First-principles data

Compound	Symmetry	Case	observed	Functional	Remark	Result
Ag1 Ni3 Ru2	P4/mmm	-	-	PBEsol	-	density of states within about 0.2 eV of the Fermi energy 1.340 states/eV per atom; Hill-averaged shear modulus GH 102.5 GPa; Young's modulus (Voigt–Reuss–Hill average) 267.2 GPa; C11 391.9 GPa; C12 140.8 GPa; C13 176.4 GPa
GaAl3N4	P3m1	+1.5% uniaxial strain along [0001], other dimensions held	-	HSE06+BSE	-	BSE refractive index at 589 nm 2.243
ordered NaSe₀.₇₅S₀.₂₅	P3m1	-	-	LDA	without LO-TO splitting	highest optical phonon frequency at Γ 339 cm-1
lithium metatitanate	Imm2	-	Li2TiO3 (A): formation enthalpy = -1670.7 kJ/mol (298 K)	PBEsol	-	E_form -2.7 eV per atom